Calculated properties

| Compound | Space group | Case | Method | Remark | a<sub>iso</sub> for molybdenum-95 [MHz] | Molybdenum-95 axial hyperfine coupling b (A∥ = a + 2b) [MHz] |
|---|---|---|---|---|---|---|
| bixbyite In<sub>2</sub>O<sub>3</sub> | Ia-3, no. 206 | Mg<sub>In</sub>-Mo<sub>In</sub> associate, charge +1, spin 1/2, on the In site with 6 O at a mean 2.18 Å and the In site with 6 O at a mean 2.19 Å, about C1 symmetry, nucleus: Mo with 6 O at 1.81 to 2.20 Å, part of the defect and with the most spin | HSE06 | transition-metal guests' couplings missed their lab check; the orbital term is left out, and may be large | 89.9 | 34.9 |